Q: What does optB86b-vdW give for a bilayer of SnSSe (S-Sn-Se from the bottom) on GaSe in AbbA AcB stacking (sites lettered from the bottom, anions in capitals, strained to a common lattice) (remark: not checked against measurements; sensitive to the choice of valence shells)?
A: The energy relative to AbbA BaC stacking is 78.65 meV per unit cell and the interlayer spacing between the facing atomic planes is 3.753 Å.